1. Ba2AgPd3Zn4 (space group C222): r²SCAN (remark: doubtful: the cell and its end members may not have kept one structure) enthalpy of mixing ΔH_mix from the I4/mmm end members BaAg2Zn2 and BaPd2Zn2 8.542 meV atom⁻¹
2. BaAgPdZn2 (space group F222): HSE06 (remark: doubtful: a label or description may not fit the structure that was computed) enthalpy of mixing ΔH_mix from the I4/mmm end members BaAg2Zn2 and BaPd2Zn2 19.75 meV atom⁻¹